Calculated properties

Q: What does r2SCAN give for an O atom (bonded to 3 In and 1 Ga; 3.67 Å from the defect) at interstitial H (charge -1; as a hydroxyl; nearest metals In at 2.6 Å, In at 2.7 Å, In at 2.8 Å, In at 2.9 Å and In at 3.1 Å) in amorphous In-Ga oxide (In:Ga = 3:1) (remark: not checked against measurements; a learned potential made the glass; it may ionize in a larger cell; metals trap two of the electrons, and in HSE06 such forms are almost never as stable as charge +1; without the cell's charged background, about 0.2 eV higher per unit of positive charge; with the core hole its sign may differ)?
A: The O 1s binding energy shift in the initial-state approximation, relative to the O mean in the pristine film is 0.15 eV and the initial-state O 1s core-level binding energy shift relative to the same atom in the defect-free structure is -0.17 eV.

Q: What does ωB97M-V/SMD//B3LYP-D4 give for the second intermediate in the aqueous cleavage of the Si-O bond of SiF3-OSi(OSiH3)3 (a cluster model of SiO2) by H3PO4 (3 further explicit waters, etchant at 1 mol/L, associative path; at this point: adduct)?
A: The WBI of the Si–O bond to the leaving group is 0.40, the charge of the central Si in Knizia's intrinsic atomic orbital scheme is 2.05 e and the IAO atomic charge on the departing O atom is -0.85 e.

Q: What does CCSD(T)//ωB97X-D3(BJ) give for dissociative ionization of gaseous GaHI₂ into GaI₂ + H⁺ + 2 e⁻ by electron impact (remark: not checked against measurements)?
A: The reaction threshold energy from thermochemistry at 0 K is 16.68 eV.

Q: What does r2SCAN-D4//ωB97X-D3(BJ) give for the GeClBr + Cl⁻ channel of DEA to gaseous GeCl₂Br (remark: not checked against measurements)?
A: The reaction threshold energy from thermochemistry at 0 K is -1.40 eV.

Q: What does optB88-vdW//r2SCAN+rVV10 give for the reaction MoO2Cl2 → MoO2Cl* + Cl* at a full inhibitor layer of trimethoxy(propyl)silane (bound by Si(nPr)(OMe)3 → SiC5H13O2* + CH2O* + ½ H2; 2.0 per nm²), less one molecule per cell, on W (110), bare (simulation cell cross-section 1.48 nm²) (remark: not checked against measurements; a higher saddle may lie on the way; from a constrained structure, not a true saddle; the reference layer relaxed to a lower form)?
A: The ΔE_TS (vs. separated reactants) is -4.51 eV.

Q: What does PBEsol give for LuPdIn (P6̄2m) (structure optimized with r2SCAN)?
A: The ⟨v_F⟩ is 4.83 ×10⁵ m/s.

Q: What does DD-PBE0 on HSE06 geometries give for a Ru_{Hf} center in monoclinic HfO₂ (charge state -1, total spin 1/2, approximate point group C1)?
A: The summed spin population Σρ(Hf) is 0.01 electrons, the summed spin population Σρ(O) is 0.13 electrons and the summed spin population Σρ(Ru) is 0.86 electrons.

Q: What does PBE0-D3(BJ)/SMD//B3LYP-D4 with no outer waters give for the aqueous conversion of [Cu(C4H3O6)(H2O)3]⁻ (square pyramidal, doublet, ligand bound by 1 alcohol O and 1 carboxyl O, protonated at alcohol O) to [Cu(C4H4O6)(OH)(H2O)]⁻ (square pyramidal, doublet, ligand bound by 1 alcohol OH and 2 carboxyl O, protonated at alcohol O and coordinated alcohol O) (balanced by liquid water; ligand, in any protonation state: L-tartrate) (remark: not checked against measurements)?
A: The ΔG°(25 °C) is -3.6 kJ mol⁻¹.

Q: What does ωB97M-V/SMD//B3LYP-D4 give for the aqueous cleavage of the Si-O bond of Si(C2H5)(OH)2-OSiH3 (a cluster model of a low-k film or a silane's monolayer) by OH⁻ (3 further explicit waters, etchant at 1 mol/L, associative path) (remark: this method missed its lab check)?
A: The electronic energy of the entrance-channel complex relative to the separated-reactant asymptote is -81.3 kJ mol⁻¹, the electronic energy of the first saddle point (Si–O bond formation) measured from the separated reactants is -28.6 kJ mol⁻¹, the electronic energy change on forming the intermediate adduct from the isolated reactants is -54.8 kJ mol⁻¹, the electronic energy of the second saddle point (Si-O breaking) relative to the separated-reactant asymptote is -45.2 kJ mol⁻¹ and the electronic energy of the product complex relative to the isolated reactants is -86.3 kJ mol⁻¹.

Task: estimate the r2SCAN result for w-LiI with a 180° domain wall on (213̄0) (kinked IDB*, kink spacing 2½ cells, migrating by kink motion, -3% biaxial strain perpendicular to the polar axis) (remark: not checked against measurements).
Answer: areal energy density of the domain wall 35.6 mJ/m², activation energy per unit area for moving the entire domain wall one step 26.1 mJ/m² and ΔP (across the wall) 48.6 μC cm⁻²

Task: estimate the rev-vdW-DF2 result for dissociation of adsorbed H₂ into 2 H adatoms on the Al-terminated Al₃Ti(110) surface (remark: not checked against measurements).
Answer: reaction energy for separately adsorbed reactants and products -0.25 eV

Task: estimate the r2SCAN result for O vacancy near the amorphous Al₂O₃/amorphous SiO₂ interface (layer: amorphous SiO₂, distance from interface 2: 3.0 Å, bonded atoms: 2 Si) (remark: one site in one model; not converged with the cell's size; the same calculation in HSE06 missed its lab check).
Answer: defect level (+2/0) above E_V of a-Al₂O₃ 1.34 eV

Task: estimate the r2SCAN molecular dynamics result for a recoiling Si atom in SiO₂ (α-quartz type, PKA coordinated by 4 O, 180-atom supercell, 0 K, recoil direction [0.5 0.5 -1 -0.51], 36° from the direction to a bonded neighbor, impact parameter 0.7 Å with the O atom 3.4 Å ahead, PKA energy 42.8 eV, single trajectory).
Answer: final number of oxygen vacancies (V_O) 0.00, final number of silicon vacancies (V_Si) 1, final N_int + N_off-site + N_antisite 9, number of replacement atoms (excluding antisites) 0.00 and final PKA displacement 3.3 Å

Task: estimate the HSE06 on r2SCAN geometries result for an O atom (neighbours Zn at 2.06 Å (which has 4 O), Zn at 2.06 Å (4 O), In at 2.17 Å (5 O), In at 2.19 Å (5 O); 2.94 Å from the defect) at an O vacancy holding one H (charge 0; as H on metal; the missing O was bonded to 3 In and 1 Ga; nearest metals Ga at 2.2 Å, In at 2.4 Å, In at 2.5 Å, In at 2.6 Å and Zn at 3.1 Å) in amorphous oxide with a metal composition of In:Ga:Zn = 1:2:1 (remark: not checked against measurements; a learned potential made the glass; it may ionize in a larger cell; this form is never the stable one in HSE06).
Answer: isotropic hyperfine interaction constant of the ¹⁷O nucleus -110 MHz, ¹⁷O hyperfine principal value (smallest in magnitude) -94.0 MHz, ¹⁷O hyperfine principal value (intermediate in magnitude) -94.0 MHz and largest-magnitude ¹⁷O A-tensor principal component -141 MHz

Task: estimate the r2SCAN+rVV10//rev-vdW-DF2 result for the surface reaction CHOH(a) → CH(a) + OH(a) on ZrSi₂(021) terminated by Si (cell with c < a < b) (remark: the same calculation in rev-vdW-DF2 missed its lab check).
Answer: E_TS − E_IS, with the adsorbed reactant as initial state 1.00 eV

Q: What does detailed balance with unit sticking on r2SCAN+rVV10//rev-vdW-DF2 give for HN(CH₃)₂ adsorbed on the (131) surface of C54-phase TiSi₂ with mixed Si/Ti termination (lattice parameters a < b < c) (remark: the same calculation in rev-vdW-DF2 missed its lab check on binding energies)?
A: The lg(k_des/s⁻¹) at T = 200 °C is -1.6, the lg(k_des/s⁻¹) at T = 300 °C is 1.5 and the lg(k_des/s⁻¹) at T = 400 °C is 3.7.